{"compound": "intermetallic Ru5Co", "space_group": "P-3m1, #164", "system": "Ni-on-Co substitution, x_Ni = 16.7%", "method": "r2SCAN-L", "density of electronic states g(E) within roughly 0.4 eV on either side of the Fermi level [states/eV per atom]": 0.918, "spin polarization near the Fermi level [%]": -5.77, "largest single-site spin moment (m_max) [Bohr magnetons]": 1.369}
{"compound": "SnGe2Si2C", "space_group": "Cm, #8", "method": "MS2", "remark": "doubtful: it includes the strain energy of another functional's geometry", "mixing enthalpy with respect to Cm Ge3Si2C and Cm Sn3Si2C [meV per atom]": 38.90}
{"compound": "magnesium selenate (MgSeO4)", "space_group": "Pnma, #62", "system": "P-on-O substitution (site 3 of 3), substitution level 1/32", "method": "LDA", "remark": "doubtful: it includes the strain energy of another functional's geometry", "energy of substitution [eV]": 5.45}
{"compound": "ordered Rb0.5Li0.5AgBr2", "space_group": "I222, #23", "system": "neutral Br monovacancy, cell size N_atoms = 32", "method": "PBEsol", "calculated largest spacing between adjacent energy levels near the Fermi level [eV]": 1.197, "calculated ε(lowest unoccupied) − ε(highest occupied) [eV]": 0.000}
{"compound": "TiSiNbGe3", "space_group": "C2, #5", "system": "neutral Si-on-Nb antisite defect, cell size N_atoms = 36", "method": "r2SCAN", "density of electronic states g(E) within roughly 0.4 eV on either side of the Fermi level [states/eV per atom]": 0.359}
{"compound": "zirconium titanium antimonide (ZrTi6Sb6)", "space_group": "P6/mmm, #191", "system": "Hf-on-Ti substitution, substitution level 1/12", "method": "BEEF-vdW", "remark": "doubtful: it includes the strain energy of another functional's geometry", "energy of substitution [eV]": 0.39}
{"compound": "magnesium scandium tantalum nitride (MgSc2TaN4)", "space_group": "P2/m, #10", "method": "HISS", "density of electronic states g(E) within roughly 0.4 eV on either side of the Fermi level [states/eV per atom]": 0.123}
{"compound": "HfTeH2", "space_group": "R3m, #160", "system": "Sb-on-Te substitution, substitution level 1/16", "method": "HSE06", "remark": "doubtful", "energy of substitution [eV]": 1.28}